formula, symmetry, theory, result
TaNiAs2 (tantalum nickel arsenide), "Pnma, no. 62", r2SCAN meta-GGA, formation energy -0.46 eV per atom
TiOF2, R-3, DFT (PBEsol), net magnetic moment 0.00 μB per atom
Y(CN2)I, "Pmmn, no. 59", r2SCAN+rVV10, calculated band gap 3.38 eV
LaMnGe3 (lanthanum manganese germanide), "P6_3/mmc, no. 194", r2SCAN meta-GGA, largest atomic moment 3.43 μB; magnetisation 0.36 T; size of the spin polarisation at Fermi level 44 %; lead of parallel spins over the best other order 86 meV per magnetic atom
cesium silver iron chloride (Cs2AgFeCl6), "Cm, no. 8", r2SCAN+U+rVV10, volume 26.7 Å³ per atom
LaOsPtP2 (lanthanum osmium platinum phosphide), "P4/nmm, no. 129", r2SCAN meta-GGA, volume 17.4 Å³ per atom
Na2CoFeO4, P2/m, r2SCAN meta-GGA, calculated band gap 0.81 eV
Li2CaMgN2 (lithium calcium magnesium nitride), "P2_1/c, no. 14", "a learned potential, on a structure that the potential relaxed and DFT didn't", "volume by a learned potential, on a structure that it relaxed and DFT didn't 12.17 Å³ per atom; formation energy by a learned potential, on a structure that it relaxed and DFT didn't -0.700 eV per atom; energy above rivals by a learned potential, on a structure that it relaxed and DFT didn't 49 meV per atom"